Calculated properties

r2SCAN+rVV10 gives a film of Pt (100) on NiSb2 (101) an interface separation energy of 3.10 J m⁻², a minimum distance across the interface d_min of 2.58 Å and a Φ(Pt) − Φ(NiSb2) of 1.08 eV. r2SCAN+rVV10 gives a film of cubic ZnS (110) on Cs2S3 (010), coincidence cell 2 an interface separation energy of 0.528 J m⁻², a minimum distance across the interface d_min of 2.32 Å and an interface dipole potential of 2.34 eV. r2SCAN+rVV10 predicts that a film of NdSb (100) on ZrRh3 (100) has an interface separation energy of 2.67 J m⁻², a minimum distance across the interface d_min of 2.58 Å and a Φ(NdSb) − Φ(ZrRh3) of -0.796 eV. r2SCAN+rVV10 gives a film of K2O (110) on CdTe (110) an interface separation energy of 0.968 J m⁻², a minimum distance across the interface d_min of 2.16 Å and an interface dipole potential of -3.18 eV. r2SCAN+rVV10 with HSE06 band edges gives PtTe2 monolayer on a Pb (111) electrode (remark: this method failed a lab check: a barrier's change between two contacts, against spectra) an electron Schottky barrier of 0.615 eV and a hole Schottky barrier of 0.0361 eV. r2SCAN+rVV10 predicts that a film of Sr3GeO (100) on MgTe2 (110), coincidence cell 2 has an interface separation energy of 1.71 J m⁻², a minimum distance across the interface d_min of 2.80 Å and an interface dipole potential of -1.87 eV. r2SCAN+rVV10 with HSE06 band edges predicts that BiGaO3 (001) contacted by TiO (001) (remark: this method failed a lab check: a barrier's change between two metals on one substrate) has an electron Schottky barrier of -0.0742 eV and a hole Schottky barrier of 3.02 eV. r2SCAN+rVV10 gives a film of Be (0001) on hexagonal La (0001) an interface separation energy of 2.81 J m⁻², a minimum distance across the interface d_min of 2.80 Å and a Φ(Be) − Φ(La) of 2.02 eV. r2SCAN+rVV10 predicts that a film of Ta (110) on SiSe2 (010) (remark: this method failed a lab check: work of separation) has an interface separation energy of 2.80 J m⁻². r2SCAN+rVV10 gives a film of RuTe2 (111) on rhombohedral Al2O3 (0001) an interface separation energy of 0.583 J m⁻², a minimum distance across the interface d_min of 2.79 Å and an interface dipole potential of -1.06 eV. r2SCAN+rVV10 predicts that R-3m KErS2(0001) on P-3m1 MgI2(0001) has an interface separation energy of 0.175 J m⁻², a minimum distance across the interface d_min of 3.66 Å and an interface dipole potential of -0.344 eV. r2SCAN+rVV10 predicts that a film of Ag (100) on Ba4Sb2O (001) (remark: this method failed a lab check: work of separation) has an interface separation energy of 0.836 J m⁻². r2SCAN+rVV10 with HSE06 band edges predicts that P42/mnm RuO2(101) on Pnma MgB4(001) (remark: this method failed a lab check: a barrier's change between two metals on one substrate) has an electron Schottky barrier of 0.811 eV and a hole Schottky barrier of -0.137 eV. HSE06 with r2SCAN's spin-orbit shift gives a bilayer with GaSe on top of phosphorene a calculated bandgap of phosphorene of 1.55 eV and a calculated bandgap of GaSe of 2.98 eV. r2SCAN+rVV10 with HSE06 band edges gives C2/c Ta2O5(100) on R-3c AlF3(0001) a valence band offset E_v(Ta2O5) − E_v(AlF3) of 3.67 eV and a conduction band offset E_c(Ta2O5) − E_c(AlF3) of -2.39 eV. r2SCAN+rVV10 gives R3c Ag3AsSe3(11-20) on I4/mmm Ba2HfS4(110) an interface separation energy of 0.800 J m⁻², a minimum distance across the interface d_min of 2.44 Å and an interface dipole potential of -0.0292 eV.